Simulation summary

formula & symmetry & system & functional & remark & result \\
\hline
B2 PdSc & - & r2SCAN structure & HSE06 + Boltzmann transport with a constant relaxation time & the same calculation in r2SCAN missed its lab check on Hall coefficients for a constant mean free path & 295 K ordinary Hall coeff. (low field, − for electrons, + for holes) -0.329 ×10⁻¹⁰ m³/C \\
Au$_{2}$CaSi$_{2}$ & #139 & r2SCAN structure & PBEsol + Boltzmann transport with a constant mean free path & the same calculation in r2SCAN missed its lab check & ordinary Hall coefficient R$_{0}$ at 295 K in a weak field parallel to a (negative for electron-like carriers) -0.021 ×10⁻¹⁰ m³/C; low-field ordinary Hall coefficient R$_{H}$ at 295 K for B ∥ c -0.746 ×10⁻¹⁰ m³/C; direction-averaged initial slope dρ_H/dB of the ordinary Hall resistivity at 295 K (negative if electron-like) -0.263 ×10⁻¹⁰ m³/C \\
HgPd$_{5}$As & #123 & r2SCAN structure & r2SCAN + Boltzmann transport with a constant mean free path & this method missed its lab check; a component's sign depends on the scattering that is assumed & ordinary Hall coefficient R$_{0}$ at 295 K in a weak field parallel to a (negative for electron-like carriers) 1.88 ×10⁻¹⁰ m³/C; low-field ordinary Hall coefficient R$_{H}$ at 295 K for B ∥ c 1.44 ×10⁻¹⁰ m³/C; direction-averaged initial slope dρ_H/dB of the ordinary Hall resistivity at 295 K (negative if electron-like) 1.73 ×10⁻¹⁰ m³/C \\
AgCa$_{2}$Si$_{3}$ & #69 & r2SCAN structure, axes a < b < c & LAK + Boltzmann transport with a constant relaxation time & the same calculation in r2SCAN missed its lab check on Hall coefficients for a constant mean free path; the mean Hall coefficient's sign depends on the scattering that is assumed; so anisotropic that a polycrystal's value can lie far from the mean & ordinary Hall coefficient R$_{0}$ at 295 K in a weak field parallel to a (negative for electron-like carriers) -0.729 ×10⁻¹⁰ m³/C; ordinary low-field Hall coefficient R$_{H}$ for B ∥ b at 295 K (negative for electrons) -16.2 ×10⁻¹⁰ m³/C; low-field ordinary Hall coefficient R$_{H}$ at 295 K for B ∥ c 21.7 ×10⁻¹⁰ m³/C; direction-averaged initial slope dρ_H/dB of the ordinary Hall resistivity at 295 K (negative if electron-like) 1.57 ×10⁻¹⁰ m³/C \\
SnZn$_{5}$La$_{2}$ & #63 & r2SCAN structure, axes a < c < b & PBEsol + Boltzmann transport with a constant mean free path & the same calculation in r2SCAN missed its lab check; the mean Hall coefficient's sign depends on the scattering that is assumed; so anisotropic that a polycrystal's value can lie far from the mean & ordinary Hall coefficient R$_{0}$ at 295 K in a weak field parallel to a (negative for electron-like carriers) -3.82 ×10⁻¹⁰ m³/C; ordinary low-field Hall coefficient R$_{H}$ for B ∥ b at 295 K (negative for electrons) 0.753 ×10⁻¹⁰ m³/C; low-field ordinary Hall coefficient R$_{H}$ at 295 K for B ∥ c -1.20 ×10⁻¹⁰ m³/C; direction-averaged initial slope dρ_H/dB of the ordinary Hall resistivity at 295 K (negative if electron-like) -1.42 ×10⁻¹⁰ m³/C \\
Co$_{2}$NiS$_{4}$ & #227 & r2SCAN structure & r2SCAN + Boltzmann transport with a constant mean free path & this method missed its lab check & 295 K ordinary Hall coeff. (low field, − for electrons, + for holes) -4.38 ×10⁻¹⁰ m³/C \\
LaNiIn4 & Cmcm & r2SCAN structure, axes a < c < b & r2SCAN+SOC + Boltzmann transport with a constant relaxation time & the same calculation in r2SCAN missed its lab check on Hall coefficients for a constant mean free path; a component's sign depends on the scattering that is assumed & ordinary Hall coefficient R$_{0}$ at 295 K in a weak field parallel to a (negative for electron-like carriers) 0.790 ×10⁻¹⁰ m³/C; ordinary low-field Hall coefficient R$_{H}$ for B ∥ b at 295 K (negative for electrons) 2.47 ×10⁻¹⁰ m³/C; low-field ordinary Hall coefficient R$_{H}$ at 295 K for B ∥ c 2.17 ×10⁻¹⁰ m³/C; direction-averaged initial slope dρ_H/dB of the ordinary Hall resistivity at 295 K (negative if electron-like) 1.81 ×10⁻¹⁰ m³/C \\
Ni3InN & Pm-3m & r2SCAN structure & LAK + Boltzmann transport with a constant mean free path & the same calculation in r2SCAN missed its lab check & 295 K ordinary Hall coeff. (low field, − for electrons, + for holes) 6.77 ×10⁻¹⁰ m³/C \\